Simulation summary

BaCu₂O₂ (I4₁/amd, tetragonal), -1% uniaxial strain along [100]
functional: r²SCAN
electron effective mass: 0.37 m₀

D03 Ni₃Sn, at 4 GPa
functional: r²SCAN
DOS near EF (about ±0.2 eV): 0.654 states/eV per atom
average band velocity magnitude at EF: 4.978 10⁵ m/s

TiMn₂Ga (Fm3̄m, cubic), on the lattice of TiRu2Ga
functional: r²SCAN
remark: doubtful
K0: 91 GPa

SrPtPb (P-6m2)
functional: MACE-MPA-0 (machine-learned potential)
frequency of the lowest Γ-point optical mode (negative values denote imaginary frequencies): 55.72 cm⁻¹